First-principles data

We ran PET-OMat-S (machine-learned potential) on GeO2 (C222_1) and found that its lowest q = 0 optical phonon frequency ν_opt (minus sign if imaginary) is -59.07 1/cm.
We ran DFT-PBEsol on BeS2 (Cccm) ((001) biaxial strain, ε_∥ = +4.5%, ε_⊥ = 0) and found that its lowest q = 0 optical phonon frequency ν_opt (minus sign if imaginary) is 125.6 1/cm.
When MgCu2ZnO4 (Pmmm) is calculated with MACE-MPA-0 (machine-learned potential), the lowest q = 0 optical phonon frequency ν_opt (minus sign if imaginary) is -210.3 1/cm.
When Mo2S2SeTe (P3m1) (under uniaxial strain of -1% in the [0001] direction) is calculated with PET-MAD-S 1.6+D3(BJ) (machine-learned potential), the lowest q = 0 optical phonon frequency ν_opt (minus sign if imaginary) is 30.32 1/cm.
We ran PET-OMAD-S+D3(BJ) (machine-learned potential) on HgZnSeTe (R3m) and found that its lowest q = 0 optical phonon frequency ν_opt (minus sign if imaginary) is 24.89 1/cm.
We ran GFN1-xTB (tight binding) on BN (P-6m2) (+2% (0001) biaxial strain) and found that its lowest q = 0 optical phonon frequency ν_opt (minus sign if imaginary) is 14.44 1/cm.
We ran SevenNet-l3i5 (machine-learned potential) on OsNi2Si (Fm-3m) and found that its lowest q = 0 optical phonon frequency ν_opt (minus sign if imaginary) is -28.38 1/cm.
When ordered Cd0.1Zn0.9 (Amm2) is calculated with SevenNet-0 (machine-learned potential) (remark: doubtful: it relaxed to a cell whose proportions differ from the given one's by over 8%), the lowest q = 0 optical phonon frequency ν_opt (minus sign if imaginary) is 16.53 1/cm.
We ran MACE-MPA-0 (machine-learned potential) on TaW2Co8Ni (Pmm2) and found that its lowest q = 0 optical phonon frequency ν_opt (minus sign if imaginary) is 94.05 1/cm.
When CdCuO2 (P4/mmm) is calculated with PET-OMat-S (machine-learned potential), the lowest q = 0 optical phonon frequency ν_opt (minus sign if imaginary) is -62.81 1/cm.
We ran DFT-PBE on ordered Ga0.5Al0.5P (P-4m2) and found that its lowest q = 0 optical phonon frequency ν_opt (minus sign if imaginary) is 93.09 1/cm.
When MgAgP (Pnma) is calculated with MACE-MPA-0 (machine-learned potential), the lowest q = 0 optical phonon frequency ν_opt (minus sign if imaginary) is 25.49 1/cm.
We ran SevenNet-0 (machine-learned potential) on SnCuSi2O6 (C2/c) and found that its lowest q = 0 optical phonon frequency ν_opt (minus sign if imaginary) is 41.29 1/cm.
We ran DFT (LDA) on Ta4GeC3 (P-43m) and found that its lowest q = 0 optical phonon frequency ν_opt (minus sign if imaginary) is 96.46 1/cm.
When BiCuSeO (P4/nmm) (-2% (110) biaxial strain) is calculated with DFT-PBEsol, the lowest q = 0 optical phonon frequency ν_opt (minus sign if imaginary) is 51.75 1/cm.
We ran MACE-MPA-0 (machine-learned potential) on BaCaZr2O6 (Pmm2) and found that its lowest q = 0 optical phonon frequency ν_opt (minus sign if imaginary) is 84.01 1/cm.
We ran DFT-PBEsol on scheelite-type ZrSiO4 (+2% (100) biaxial strain) and found that its lowest q = 0 optical phonon frequency ν_opt (minus sign if imaginary) is 185.4 1/cm, its direction-averaged optical dielectric constant is 4.610 and its directionally averaged long-wavelength refractive index is 2.147. Measurements on unstrained ZrSiO4 (zircon, I41/amd) find an electronic permittivity of 3.84 (at optical frequencies, approximate) and a refractive index of 1.923 (at 589 nm, approximate).
We ran DFT-PBE on YSc2N3 (Immm) (at 6 GPa) and found that its lowest q = 0 optical phonon frequency ν_opt (minus sign if imaginary) is 170.6 1/cm.
We ran DFT-PBE on delta-FeSe and found that its lowest q = 0 optical phonon frequency ν_opt (minus sign if imaginary) is 94.34 1/cm.
When EuSrSe2 (P4/mmm) is calculated with DFT-PBE, the lowest q = 0 optical phonon frequency ν_opt (minus sign if imaginary) is 63.12 1/cm.
We ran MACE-MPA-0 (machine-learned potential) on PbSrHf2O6 (P4/mmm) and found that its lowest q = 0 optical phonon frequency ν_opt (minus sign if imaginary) is -89.45 1/cm.
When Na3Cl2Br (P-6m2) (-3% biaxial strain in the (0001) plane) is calculated with DFT-PBEsol, the lowest q = 0 optical phonon frequency ν_opt (minus sign if imaginary) is 69.35 1/cm and the direction-averaged optical dielectric constant is 2.747.
We ran DFT (LDA) on ZnSiN2 (R3m) and found that its lowest q = 0 optical phonon frequency ν_opt (minus sign if imaginary) is 167.8 1/cm.
We ran DFT (LDA) on Pb2OTe (P-4m2) and found that its lowest q = 0 optical phonon frequency ν_opt (minus sign if imaginary) is -196.5 1/cm.